DFT-LDA predicts that HI₂K [R3̄m] has a hole mass (harmonic mean over directions) of 0.987 m_e.